Simulation summary

| Formula | Symmetry | System | Functional | Result |
|---|---|---|---|---|
| alpha-aluminium oxide | R$\bar{3}$c | Al vacancy defect neighboring Ga substituting for Al, charge -2, spin 1/2, about C1 symmetry, nucleus: Al with 6 O at 1.83 to 1.96 Å, 1.86 Å from the atom with the most spin | PBEsol on HSE06 geometries | e²qQ/h of ²⁷Al -2.24 MHz; Voronoi spin population of the atom -0.004 electrons |
| wurtzite aluminum nitride | - | Ir substituting for Al, charge 0, spin 1, about C3v symmetry, nucleus: Al with 4 N at 1.88 to 1.91 Å, 2.96 Å from the atom with the most spin, mean of 3 alike | r2SCAN on HSE06 geometries | e²qQ/h of ²⁷Al -2.39 MHz; Voronoi spin population of the atom 0.002 electrons |
| wurtzite gallium(III) nitride | - | Cd substituting for Ga neighboring Al substituting for Ga, charge 0, spin 1/2, about Cs symmetry, nucleus: Al with 4 N at 1.85 to 1.91 Å, part of the defect, 3.38 Å from the atom with the most spin | HSE06 | e²qQ/h of ²⁷Al -2.94 MHz; quadrupolar asymmetry parameter η$_{Q}$ 0.43; Voronoi spin population of the atom -0.001 electrons |